First-principles data

Crystal	Space group	System	Functional	Lowest ω_opt(Γ) (< 0 if imaginary) [1/cm]
Zn2PCl	P-6m2	-	LDA	-66.65
CaIn2P2	P63/mmc	-	RPBE	36.16
Zn3CTe	Pmmm	-	MACE-MPA-0 (machine-learned potential)	35.53
Mg2Bi	P-6m2	-	LDA	-45.70
InAlS3	R-3c	-	MACE-MPA-0 (machine-learned potential)	-79.86
B20 cobalt monosilicide	P213	[001]–[110] shear strain: +1.5%	MACE-MPA-0+D3(BJ) (machine-learned potential)	197.3
TaNbSi2	Immm	-	PET-OMat-S (machine-learned potential)	-95.54
SiGe	P3m1	-0.8% (0001) biaxial strain	GFN1-xTB (tight binding)	47.35